Calculated properties

Within r²SCAN, a Zn atom (bonded to 4 O; 2.43 Å from the defect) at interstitial H (charge +1; as a hydroxyl; nearest metals Ga at 2.4 Å, Zn at 2.4 Å, Zn at 2.5 Å, Zn at 2.8 Å and Ga at 2.9 Å) in a-InGaZnO4 (remark: not checked against measurements; a learned potential made the glass; without the cell's charged background, about 0.2 eV higher per unit of positive charge; with the core hole its sign may differ) is found to have an initial-state Zn 1s core-level shift (CLS) from the mean Zn binding energy in the defect-free film of 0.00 eV and an initial-state contribution to the Zn 1s binding energy shift, referenced to the same atom with no defect present of -0.04 eV.